First-principles data

| compound | symmetry | case | method | result |
|---|---|---|---|---|
| TaSnPtS6 | - | 2D sheet | DFT-HSE06 | mean density of states in a window of roughly ±0.4 eV centred on EF 0.243 states/eV per atom |
| tetragonal Ga5AlP6 | No. 115 | - | RS-DDH | theoretical largest energy gap near the Fermi level 2.176 eV; theoretical E_gap (HOMO-LUMO) 2.176 eV |
| rhombohedral MgIr2Zn6(11-20) surface | No. 166 | 10.9 Å thick film | DFT-HSE06 | electron work function 3.77 eV |
| L12 TiAl3(111) surface | - | 9.1 Å thick film | BLYP | electron work function 3.95 eV |